First-principles data

With HSE06, we obtain for a (100)-oriented slab of Zr4N5 (film thickness ~11 Å) a near-Fermi-level density of states (DOS, window half-width ≈ 0.2 eV) of 0.120 states/eV per atom. With TM, we obtain for the (010) surface plane of SrPtIn [Pnma, orthorhombic] (9.1 Å thick layer) a work function Φ of 3.20 eV.